Compound  Space group  System  Functional  Volume per atom [Å3/atom]
SrCoO₆I  P312, no. 149  -  r²SCAN  13.2
BaCaMo₄O₈  Amm2, no. 38  +3.6% [001] uniaxial strain  GGA-PBEsol  11.8
BaSnZnSb₂  Cmc2₁, no. 36  under 2 GPa  GGA-PBEsol  28.4
Ta₂Nb₂AsBi₃  Pmm2, no. 25  -  GGA-PBEsol  21.1
Rb2TiF4Cl2  C2/m  -  PBE0  22.3
Ni₆In₂C  Fm3̄m, no. 225  -  MS-PBEl  11.8
Ba₂Cu₂CoO₂S₂  I4/mmm, no. 139  under 12 GPa  r²SCAN  15.3
CdAs₂  I4₁22, no. 98  -  PET-OMat-S (machine-learned potential)  26.6